Computed values

When an H on metal at an O vacancy holding one H (charge -1; with two electrons trapped on metals) in amorphous gallium-zinc oxide (2:1 Ga:Zn) is calculated with LAK on r2SCAN geometries (remark: such values missed their lab check, which had only other elements; a learned potential made the glass; some sites may ionize in a larger cell; some sites include a lasting rearrangement of the glass), the average absolute quadrupolar coupling constant C_Q of H-2, 11 sites bonded to 1 Ga and 1 Zn is 0.076 MHz.
We ran HSE06 on r2SCAN geometries on an H on metal at an O vacancy holding one H (charge -1; with two electrons trapped on metals) in amorphous indium-gallium oxide (3:1 In:Ga) (remark: such values missed their lab check, which had only other elements; a learned potential made the glass; most sites may ionize in a larger cell; some sites aren't minima in HSE06; some sites include a lasting rearrangement of the glass; most sites are probably less stable than at charge +1) and found that its average absolute quadrupolar coupling constant C_Q of H-2, 7 sites bonded to 1 In and 1 Ga is 0.074 MHz.
We ran LAK on r2SCAN geometries on a hydroxyl's H at interstitial H (charge +1) in amorphous indium-zinc oxide (1:2 In:Zn) (remark: such values missed their lab check, which had only other elements; a learned potential made the glass; some sites aren't minima in HSE06; some sites include a lasting rearrangement of the glass) and found that its absolute ²H quadrupole coupling constant C_Q, averaged over the 9 sites where the attached O is coordinated by 1 In and 2 Zn is 0.256 MHz and its mean abs(C_Q) of ²H over 6 sites where the attached O is coordinated by 3 Zn is 0.180 MHz.
We ran HSE06 on r2SCAN geometries on an H on metal at an O vacancy holding two H (charge +2) in amorphous indium-zinc oxide (1:5 In:Zn) (remark: such values missed their lab check, which had only other elements; a learned potential made the glass; some sites include a lasting rearrangement of the glass) and found that its site-averaged ²H NMR quadrupolar coupling magnitude C_Q (6 sites) is 0.049 MHz, its min. absolute ²H QCC (C_Q, 6 sites) is 0.033 MHz, its ²H quadrupole coupling e²qQ/h (C_Q), largest magnitude among 6 sites is 0.059 MHz and its 1σ width of the distribution of ²H quadrupolar coupling (C_Q) magnitudes over 6 sites is 0.009 MHz.
When an H on metal at an O vacancy holding one H (charge +1) in In-Ga-Zn oxide (amorphous, 2:1:1 metal atomic ratio) is calculated with LAK on r2SCAN geometries (remark: such values missed their lab check, which had only other elements; a learned potential made the glass; some sites include a lasting rearrangement of the glass), the site-averaged ²H NMR quadrupolar coupling magnitude C_Q (24 sites) is 0.054 MHz, the min. absolute ²H QCC (C_Q, 24 sites) is 0.022 MHz, the ²H quadrupole coupling e²qQ/h (C_Q), largest magnitude among 24 sites is 0.086 MHz, the 1σ width of the distribution of ²H quadrupolar coupling (C_Q) magnitudes over 24 sites is 0.018 MHz and the magnitude of the ²H quadrupole coupling constant C_Q (e²qQ/h), mean of 4 sites bonded to 2 In is 0.050 MHz.
When a hydroxyl's H at an O vacancy holding two H (charge +2) in amorphous In-Ga-Zn oxide (In:Ga:Zn = 1:2:1) is calculated with HSE06 on r2SCAN geometries (remark: such values missed their lab check, which had only other elements; a learned potential made the glass; some sites include a lasting rearrangement of the glass), the site-averaged ²H NMR quadrupolar coupling magnitude C_Q (8 sites) is 0.230 MHz, the min. absolute ²H QCC (C_Q, 8 sites) is 0.137 MHz, the ²H quadrupole coupling e²qQ/h (C_Q), largest magnitude among 8 sites is 0.307 MHz and the 1σ width of the distribution of ²H quadrupolar coupling (C_Q) magnitudes over 8 sites is 0.058 MHz.
When an H on metal at an O vacancy holding one H (charge -1; with two electrons trapped on metals) in amorphous In2O3 is calculated with LAK on r2SCAN geometries (remark: such values missed their lab check, which had only other elements; a learned potential made the glass; most sites may ionize in a larger cell; some sites aren't minima in HSE06; some sites include a lasting rearrangement of the glass; most sites are probably less stable than at charge +1), the site-averaged ²H NMR quadrupolar coupling magnitude C_Q (9 sites) is 0.048 MHz, the min. absolute ²H QCC (C_Q, 9 sites) is 0.036 MHz, the ²H quadrupole coupling e²qQ/h (C_Q), largest magnitude among 9 sites is 0.066 MHz, the 1σ width of the distribution of ²H quadrupolar coupling (C_Q) magnitudes over 9 sites is 0.011 MHz, the magnitude of the ²H quadrupole coupling constant C_Q (e²qQ/h), mean of 4 sites bonded to 1 In is 0.052 MHz and the magnitude of the ²H quadrupole coupling constant C_Q (e²qQ/h), mean of 4 sites bonded to 2 In is 0.046 MHz.
When an H on metal at an O vacancy holding two H (charge +2) in amorphous InGaZnO4 (cooled at 3 K/ps) is calculated with HSE06 on r2SCAN geometries (remark: such values missed their lab check, which had only other elements; a learned potential made the glass; some sites include a lasting rearrangement of the glass), the site-averaged ²H NMR quadrupolar coupling magnitude C_Q (8 sites) is 0.060 MHz, the min. absolute ²H QCC (C_Q, 8 sites) is 0.029 MHz, the ²H quadrupole coupling e²qQ/h (C_Q), largest magnitude among 8 sites is 0.082 MHz and the 1σ width of the distribution of ²H quadrupolar coupling (C_Q) magnitudes over 8 sites is 0.016 MHz.
When an H on metal at an O vacancy holding one H (charge +1) in amorphous In-Ga-Zn oxide (In:Ga:Zn = 5:1:3) is calculated with LAK on r2SCAN geometries (remark: such values missed their lab check, which had only other elements; a learned potential made the glass; some sites aren't minima in HSE06; some sites include a lasting rearrangement of the glass), the average absolute quadrupolar coupling constant C_Q of H-2, 3 sites bonded to 1 In and 1 Zn is 0.058 MHz.
When a hydroxyl's H at interstitial H (charge +1) in amorphous indium-zinc oxide (1:3 In:Zn) is calculated with LAK on r2SCAN geometries (remark: such values missed their lab check, which had only other elements; a learned potential made the glass; some sites include a lasting rearrangement of the glass), the site-averaged ²H NMR quadrupolar coupling magnitude C_Q (31 sites) is 0.215 MHz, the min. absolute ²H QCC (C_Q, 31 sites) is 0.071 MHz, the ²H quadrupole coupling e²qQ/h (C_Q), largest magnitude among 31 sites is 0.297 MHz, the 1σ width of the distribution of ²H quadrupolar coupling (C_Q) magnitudes over 31 sites is 0.058 MHz, the absolute ²H quadrupole coupling constant C_Q, averaged over the 6 sites where the attached O is coordinated by 2 In and 1 Zn is 0.189 MHz and the absolute ²H quadrupole coupling constant C_Q, averaged over the 4 sites where the attached O is coordinated by 1 In and 1 Zn is 0.193 MHz.
We ran HSE06 on r2SCAN geometries on a hydroxyl's H at interstitial H (charge -1; with two electrons trapped on metals) in amorphous Ga2O3 (remark: such values missed their lab check, which had only other elements; a learned potential made the glass; some sites may ionize in a larger cell; most sites include a lasting rearrangement of the glass) and found that its site-averaged ²H NMR quadrupolar coupling magnitude C_Q (34 sites) is 0.236 MHz, its min. absolute ²H QCC (C_Q, 34 sites) is 0.115 MHz, its ²H quadrupole coupling e²qQ/h (C_Q), largest magnitude among 34 sites is 0.308 MHz, its 1σ width of the distribution of ²H quadrupolar coupling (C_Q) magnitudes over 34 sites is 0.049 MHz, its mean abs(C_Q) of ²H over 29 sites where the attached O is coordinated by 2 Ga is 0.236 MHz and its mean abs(C_Q) of ²H over 3 sites where the attached O is coordinated by 3 Ga is 0.215 MHz.
When an H on metal at an O vacancy holding one H (charge -1; with two electrons trapped on metals) in amorphous gallium-zinc oxide (1:5 Ga:Zn) is calculated with r²SCAN (remark: such values missed their lab check, which had only other elements; a learned potential made the glass; some sites may ionize in a larger cell; some sites aren't minima in HSE06; most sites are probably less stable than at charge +1), the magnitude of the ²H quadrupole coupling constant C_Q (e²qQ/h), mean of 6 sites bonded to 3 Zn is 0.042 MHz.
We ran LAK on r2SCAN geometries on a hydroxyl's H at interstitial H (charge +1) in In-Ga-Zn oxide (amorphous, 1:4:1 metal atomic ratio) (remark: such values missed their lab check, which had only other elements; a learned potential made the glass; some sites include a lasting rearrangement of the glass) and found that its absolute ²H quadrupole coupling constant C_Q, averaged over the 6 sites where the attached O is coordinated by 1 In and 1 Ga is 0.251 MHz, its absolute ²H quadrupole coupling constant C_Q, averaged over the 3 sites where the attached O is coordinated by 1 In and 2 Ga is 0.186 MHz and its size of the quadrupole coupling C_Q of ²H (mean over the 4 sites where its O is bonded to 1 In, 1 Ga and 1 Zn) is 0.243 MHz.
We ran HSE06 on r2SCAN geometries on an H on metal at interstitial H (charge -1) in In-Ga-Zn oxide (amorphous, 1:1:2 metal atomic ratio) (remark: such values missed their lab check, which had only other elements; a learned potential made the glass; some sites include a lasting rearrangement of the glass; most sites probably have a lower form) and found that its site-averaged ²H NMR quadrupolar coupling magnitude C_Q (33 sites) is 0.062 MHz, its min. absolute ²H QCC (C_Q, 33 sites) is 0.033 MHz, its ²H quadrupole coupling e²qQ/h (C_Q), largest magnitude among 33 sites is 0.110 MHz, its 1σ width of the distribution of ²H quadrupolar coupling (C_Q) magnitudes over 33 sites is 0.021 MHz, its average absolute quadrupolar coupling constant C_Q of H-2, 8 sites bonded to 1 Ga and 1 Zn is 0.071 MHz and its average absolute quadrupolar coupling constant C_Q of H-2, 4 sites bonded to 1 In and 1 Ga is 0.075 MHz.
When an H on metal at interstitial H (charge -1) in amorphous indium-zinc oxide (1:1 In:Zn) is calculated with r²SCAN (remark: such values missed their lab check, which had only other elements; a learned potential made the glass; some sites may ionize in a larger cell; some sites aren't minima in HSE06; some sites include a lasting rearrangement of the glass; most sites probably have a lower form), the average absolute quadrupolar coupling constant C_Q of H-2, 9 sites bonded to 1 In and 1 Zn is 0.067 MHz, the average absolute quadrupolar coupling constant C_Q of H-2, 3 sites bonded to 1 In and 2 Zn is 0.050 MHz and the magnitude of the ²H quadrupole coupling constant C_Q (e²qQ/h), mean of 5 sites bonded to 2 Zn is 0.052 MHz.